Calculated properties

We ran HISS on cubic Fe₂Al₃Si (space group Fd-3m) and found that its electronic density of states near the Fermi level (within about 0.4 eV) is 0.265 states/eV per atom.
We ran r2SCAN on a neutral Nb vacancy (site 1 of 2) in Nb2TiSiC4 (space group P3m1) (32-atom cell) and found that its electronic density of states near the Fermi level (within about 0.4 eV) is 0.299 states/eV per atom.
We ran WC on the point defect Au_Ni in tetragonal MgNiSi (space group P4/nmm) (1 out of 8) and found that its electronic density of states near the Fermi level (within about 0.4 eV) is 0.490 states/eV per atom.
We ran HSE06 on the point defect Zr_Ta in hexagonal TaCu₂ (space group P6/mmm) (1 out of 12) and found that its electronic density of states near the Fermi level (within about 0.4 eV) is 0.210 states/eV per atom.
When Ge substituting for Ni in CuAl2-type Ta2Ni (space group I4/mcm) (1 in 8) is calculated with PBEsol, the electronic density of states near the Fermi level (within about 0.4 eV) is 0.871 states/eV per atom.
We ran HSE06 on the point defect V_Au⁰ in rhombohedral Au₂GeSb (space group R-3m) (cell size N_atoms = 28) and found that its electronic density of states near the Fermi level (within about 0.4 eV) is 0.381 states/eV per atom.
When hexagonal ZrCrAlC (space group P-6m2) is calculated with r2SCAN, the electronic density of states near the Fermi level (within about 0.4 eV) is 0.392 states/eV per atom, the spin polarization P close to the Fermi level is 14.17 % and the largest single-site spin moment (m_max) is 1.974 μB.
When the point defect Mo_Zr in tetragonal CaZr₂Pd₉ (space group P4/mmm) (1 out of 4) is calculated with r2SCAN, the electronic density of states near the Fermi level (within about 0.4 eV) is 0.313 states/eV per atom.